DFT results

## chalcopyrite cadmium germanium arsenide
SevenNet-0+D3(BJ) (machine-learned potential) results
atomic volume: 25.3 Å³/atom

## Rb$_4$HCl$_3$ (P4/mmm), (110) facet, 6.5-Å-thick slab
GGA-PBEsol results
surface formation energy: 0.11 J m-2

## NbCrS$_4$ (Cm), 2D form, 1-layer slab
PBE+D3(BJ) results
workfunction: 5.91 eV

## ordered Hf$_{0.5}$Ti$_{0.5}$S$_2$ (P2/m)
SevenNet-l3i5+D3(BJ) (machine-learned potential) results
atomic volume: 19.8 Å³/atom

## PtZrSi$_2$ (Pmma)
MACE-MPA-0 (machine-learned potential) results
formation energy from the elements: -0.69 eV/atom

## Ga3Te2Se (Cm), sheet, 1 layer
PBE0@PBE results
remark: doubtful
VBM depth below vacuum: 5.73 eV

## CuAlSe$_2$ (copper aluminum diselenide) (Amm2), 2D form, 3-layer
GGA-PBE results
near-Fermi-level density of states (DOS, window half-width ≈ 0.2 eV): 0.198 states/eV per atom

## HfSiO$_4$ (hafnium silicate) (I4$_1$md)
LAK results
remark: doubtful: it includes the strain energy of another functional's geometry
energy relative to the composition-weighted average of SiO$_2$ and HfO$_2$ in their P42/mnm forms: 182.6 meV atom⁻¹

## CdNiO2 (R-3m), neutral O vacancy, 32-atom cell
GGA-PBE results
remark: doubtful
cell spin magnetic moment: 0.412 Bohr magnetons
maximum local spin moment: 1.506 Bohr magnetons

## In3Al2P5 (Cm)
GGA-PBE results
lattice constant a: 7.068 Å
b-axis length: 4.081 Å
unit cell dimension c: 16.86 Å

## CuLiO (I4/mmm), sodium incorporated on the lithium sublattice, 1 out of 12
PET-MAD-S 1.6 (machine-learned potential) results
substitution energy E$_{sub}$: 0.94 eV

## In$_3$Ni$_2$ (P$\bar{3}$m1), cadmium incorporated on the indium sublattice (6-fold site), 1 out of 18
PET-MAD-S 1.6 (machine-learned potential) results
substitution energy E$_{sub}$: 0.41 eV